formula & system & theory & remark & result \\
\hline
Sr adatom on free-standing h-BN monolayer with one 90°-rotated bond (Stone-Wales defect) & initial adsorption site, atom arriving from below & r²SCAN+rVV10 & the atom heals the defect & QTAIM charge of Sr 0.17 e; Hirshfeld moment on Sr 0.00 μ_B; net magnetic moment (spin) 0.0 μ_B; minimum Sr–N separation 3.80 Å; minimum Sr–B separation 3.81 Å \\
baddeleyite (ZrO2) & (Sr_Zr + Al_Zr) complex, charge -3, atom: Sr with 7 O at 2.30 to 2.57 Å, part of the defect & r²SCAN & - & ground-state Bader charge of Sr 1.58 e \\
one Sr atom on free-standing monolayer 1T-HfS2 with one S vacancy in the upper face & where it lands from below & r²SCAN+rVV10 & - & QTAIM charge of Sr 1.57 e; Hirshfeld moment on Sr 0.04 μ_B; net magnetic moment (spin) 2 μ_B; minimum Sr–S separation 2.75 Å \\
extra Sr atom in porous organosilicate glass (SiCOH) with two methyl groups to three Si & in charge state +2, mean value across supercells & r²SCAN & the glass is a bond-switching model & atoms-in-molecules charge of Sr at the migration TS 1.75 e; transition-state total magnetic moment for migration 0.0 μ_B; minimum Sr–neighbour separation at the saddle point of the migration path 2.43 Å; deformation energy of the glass at the diffusion transition state 1.37 eV \\
rhombohedral LaAlO3 & (Sr_La + N_O) complex, charge +2, atom: Sr with 11 O at 2.54 to 3.04 Å, 1 N at 2.64 Å and 2 Al at 3.16 to 3.21 Å, part of the defect & r²SCAN & - & ground-state Bader charge of Sr 1.62 e \\